DFT results

## tantalum substituting for Cu at the (211) twin boundary in θ-CuAl2, 1.36 solute atoms/nm²
RPBE results
remark: not checked against measurements; may include another fault beside the boundary; a lower, rearranged form isn't counted
minimum E_seg with respect to an equivalent bulk CuAl2 site (negative if bound): -0.75 eV